DD-RSH-CAM predicts that a substitutional silver impurity at the zinc site in cubic SeZn (remark: this method missed its lab check on levels) has a photoluminescence linewidth at 300 K for recombination of a conduction-band electron with the defect in charge state 0 of 0.24 eV.